Simulation summary

surface reaction Mo(CH2CHCH2)* + O* ⟶ Mo(CH2CCH2)* + OH* on the Mo(321) slab by rev-vdW-DF2 → stretched C-H bond length in the TS geometry (bond breaking) 1.46 Å, H-O bond length in the transition state (forming bond) 1.23 Å, abs(ν_imag) at the TS, rigid slab 1441 1/cm, q_ads(TS), net Bader charge -1.42 e, ΔE_ZPE‡ for the forward reaction -0.16 eV
amorphous In-Ga-Zn-O (In:Ga:Zn = 2:2:1), O atom (bonded to 1 In and 2 Ga; 3.45 Å from the defect) at interstitial H (charge +1; as a hydroxyl; nearest metals Ga at 2.3 Å, Ga at 2.3 Å, Zn at 2.4 Å, Zn at 2.5 Å and In at 2.6 Å) by r2SCAN meta-GGA (remark: not checked against measurements; a learned potential made the glass; includes a lasting rearrangement of the glass; without the cell's charged background, about 0.2 eV higher per unit of positive charge; with the core hole its sign may differ) → O 1s BE shift (initial state only) vs. mean O BE of the defect-free film -0.02 eV, ΔEB(O 1s, initial state) with respect to the same site in the defect-free cell -0.15 eV
H3PO4-assisted SiF3-N(SiH3)2 + H2O reaction (aqueous Si–N cleavage, silicon nitride cluster model), 3 additional explicit water molecules, 1 M etchant, associative mechanism by ωB97M-V/C-PCM//B3LYP-D4 (remark: this method missed its lab check) → ΔGRC relative to isolated reactants (T = 25 °C) 30.4 kJ mol⁻¹, Gibbs free energy of the first transition state (Si-O bond formation) relative to the separated reactants at 25 °C 44.2 kJ mol⁻¹, Gibbs free energy of the first intermediate (adduct) relative to the separated reactants at 25 °C 25.3 kJ mol⁻¹, Gibbs energy ΔG of the 2nd intermediate (addition complex) relative to the infinitely separated reactants at 25 °C 44.5 kJ mol⁻¹, G_rel of the 3rd TS (H transfer, T = 25 °C, zero at separated reactants) 45.3 kJ mol⁻¹, relative Gibbs energy of intermediate 3 (adduct, 25 °C, separated reactants = 0) 16.5 kJ mol⁻¹
Si(100)-(2×1):H,OH with one of each on every dimer and all OH along the same edge of the row, surface O atom (bonded to H and Si, and to B of the adsorbate; level with the adsorbate-free surface's top heavy atom) beside intact adsorbed BH3, adsorbed at a surface density of 0.85 × 10¹⁴ per cm² by HSE06 ΔSCF on r2SCAN+rVV10 geometries (remark: its lab check passed, but had no case like this) → oxygen 1s ionisation energy referred to the adsorbate-free surface's vacuum level after calibration against a single measured line 537.99 eV
loss of SiH from cyclo[CH(SiH)CHCHCHCH](a) to give Cp(a) + SiH(a) on tetragonal-phase MoSi2 (Si-terminated (112) surface) by optB88-vdW//rev-vdW-DF2 (remark: the same calculation in rev-vdW-DF2 missed its lab check; the surface itself rearranges; the saddle has no imaginary mode on a rigid slab) → transition-state energy relative to the adsorbed reactant 0.65 eV
aqueous equilibrium [In(H2O)6]³⁺ + P2O7⁴⁻ ⇌ [In(HP2O7)(OH)(H2O)3]⁻ + 2 H2O, ligand, in any protonation state: pyrophosphate by ωB97M-V/SMD//B3LYP-D4 with no outer waters (remark: this method missed its lab check; the method's mean absolute error on like measurements is 8.1 log units) → log K for binding at 25 °C 41.8, standard Gibbs energy of reaction (ΔrG°) at 25 °C -238.8 kJ mol⁻¹
the gas-phase dissociative ionization e⁻ + MgCp → Mg + Cp⁺ + 2 e⁻ by B2GP-PLYP-D3(BJ)//ωB97X-D3(BJ) (remark: not checked against measurements) → thermochemical threshold at 0 K 10.18 eV
amorphous MoO3 with an OH density of 4.1 nm⁻², as a model of native Mo oxide, reaction O-H* + Hf(NMe2)4 → O-Hf(NMe2)3* + HNMe2 (Hf(NMe2)4 = tetrakis(dimethylamido)hafnium) at a full inhibitor layer of ethanol (bound by EtOH + OH* → C2H5O* + H2O; 3.4 per nm²), slab cell with a surface area of 1.46 nm² by HSE06-D3(BJ)//r2SCAN+rVV10 (remark: not checked against measurements; its electronic state is in doubt; may be too low, as electrons probably enter the slab's coarsely sampled conduction band; one patch of a glass that a learned potential made) → reaction energy including product desorption, relative to the separated reactants -1.69 eV
Y on the Ga site at the 180° domain boundary on the (21-30) plane in wurtzite GaN, IDB* domain wall, kink-to-kink distance 2½ cells, step carried by the kinks already present, charge state q = 0, planar defect density of 1 per 87 Å² of wall by r2SCAN+rVV10 (remark: not checked against measurements) → defect binding energy at the domain wall, where positive values favour binding 0.166 eV, magnitude of the defect energy difference between the two domains 0.000 eV
B1 MgO, relaxation time approximation (RTA), T = 300 K by r2SCAN + Boltzmann transport (3- and 4-phonon and isotope scattering) → phonon MFP at 10% thermal conductivity accumulation 6.6 nm, phonon MFP at 50% thermal conductivity accumulation 39 nm, phonon MFP at 90% thermal conductivity accumulation 1800 nm
gaseous MgCl(NEtMe) by PBE0-D3(BJ) → Mg-Cl internuclear separation (center-ligand) 2.187 Å, Mg-N internuclear separation (center-ligand) 1.890 Å, IAO atomic charge at the Mg center 1.60 e, Q_Bader of the central Mg 1.68 e
hydroxylated (-111) face of monoclinic-phase HfO2 bearing 2.3 terminal and 2.3 bridging OH groups per square nanometer, C atom (in C4H12HfN2; bonded to 3 H and N; one of 4 alike) of the adsorbed product of the step O-H* + O-Hf(NMe2)3* → (O)2Hf(NMe2)2* + HNMe2 (earlier: Hf(NMe2)4 binds at O-H and loses NMe2 as HNMe2), adsorbed at a surface density of 0.76 × 10¹⁴ per cm² by PBEsol ΔSCF on r2SCAN+rVV10 geometries (remark: not checked against measurements; the product may have lower forms) → C 1s ΔBE (ref.: C bound to 3 H and 1 N in gaseous Hf[N(CH3)2]4) -0.54 eV